r²SCAN run on Ba6PdAg2 (P21/c, #14) finished: energy of formation = -0.26 eV/atom
r2SCAN+rVV10 run on BaLaCuTe3 (Pnma, #62) finished: quadrupole coupling size (La) = 6.96 MHz, highest NQR line (La) = 1.43 MHz, field gradient Vzz (Cu) = -0.96 ×10²¹ V/m², field gradient's asymmetry (Cu) = 0.04, quadrupole coupling size (Cu) = 5.13 MHz, highest NQR line (Cu) = 2.56 MHz
HSE run on YAc2MoO6 (P21/c, #14) finished: calculated band gap = 3.08 eV
r²SCAN run on ScNiRhAu (Pmmm, #47) finished: field gradient Vzz (Sc) = 0.81 ×10²¹ V/m², field gradient's asymmetry (Sc) = 0.78, quadrupole coupling size (Sc) = 4.31 MHz, highest NQR line (Sc) = 0.864 MHz, field gradient Vzz (Ni) = -1.81 ×10²¹ V/m², field gradient's asymmetry (Ni) = 0.39